Task: estimate the GGA-PBEsol result for Ge3N4 (P31c) (-1% biaxial strain in the (0001) plane).
Answer: V/N 12.3 A^3/atom

Task: estimate the GGA-PBEsol result for Ba2Si (Fm-3m) (-1.5% biaxial strain in the (001) plane).
Answer: V/N 39.1 A^3/atom